At the DFT-r2SCAN level, an O atom (bonded to 1 In and 2 Ga; 3.39 Å from the defect) at an O vacancy (charge 0; the missing O was bonded to 2 In and 1 Ga; nearest metals Ga at 1.7 Å, In at 1.9 Å, In at 2.7 Å, In at 3.5 Å and In at 3.6 Å) in InGaZnO$_{4}$ in the amorphous state (remark: not checked against measurements; a learned potential made the glass; with the core hole its sign may differ) shows an initial-state O 1s binding-energy shift (relative to its element's mean in the defect-free film) of -0.26 eV and an initial-state O 1s binding-energy shift (relative to the same atom without the defect) of -0.06 eV.